DFT results

InGaZnO4 with an amorphous structure, O atom (bonded to 2 In, 1 Ga and 1 Zn; 2.78 Å from the defect) at interstitial H (charge -1; as a hydroxyl; nearest metals Ga at 2.4 Å, Zn at 2.7 Å, In at 2.7 Å, Ga at 2.9 Å and Ga at 3.0 Å) | LAK on r2SCAN geometries (remark: such values missed their lab check; a learned potential made the glass; metals trap two of the electrons, and in HSE06 such forms are almost never as stable as charge +1; includes a lasting rearrangement of the glass) | ¹⁷O quadrupole coupling constant (C_Q) -1.70 MHz
Ga2O3 with an amorphous structure, O atom (bonded to 3 Ga; 3.77 Å from the defect) at interstitial H (charge +1; as a hydroxyl; nearest metals Ga at 2.4 Å, Ga at 2.6 Å, Ga at 2.6 Å, Ga at 3.1 Å and Ga at 3.4 Å) | HSE06 on r2SCAN geometries (remark: such values missed their lab check; a learned potential made the glass; includes a lasting rearrangement of the glass) | ¹⁷O quadrupole coupling constant (C_Q) 6.01 MHz